Calculated properties

When an O atom (bonded to 3 Ga; 3.34 Å from the defect) at an O vacancy with one H 2.9 Å away (charge -1; as H on metal; the missing O was bonded to 4 Ga; the metals nearest to the vacant site are Ga at 1.4 Å, Ga at 1.5 Å, Ga at 2.4 Å, Ga at 3.5 Å and Ga at 3.8 Å) in amorphous InGaO_x (In/Ga = 1/5) is calculated with LAK on r2SCAN geometries (remark: such values missed their lab check; a learned potential made the glass; metals trap two of the electrons, and in HSE06 such forms are almost never as stable as charge +1), the ¹⁷O quadrupole coupling constant (C_Q) is 6.36 MHz.